Calculated properties

| compound | space group | method | result |
|---|---|---|---|
| LaCu16Hg7AlSi7Te32 | No. 111 | HSEsol | density ρ 6.39 g/cm3; E_compound − E_competing phases 50 meV atom⁻¹ |
| Cs15LiPd8I16Cl32 | No. 8 | HSEsol | mean atomic volume 32.6 Å³/atom |